Computed values

ZnBeSi₂N₄ (I4̄, No. 82) was studied in r2SCAN, where its net magnetization equals 0.00 Bohr magnetons per atom. Within r2SCAN, antiperovskite Mn₃PdN (Pm3̄m, No. 221) is found to have a net magnetization of 0.00 Bohr magnetons per atom.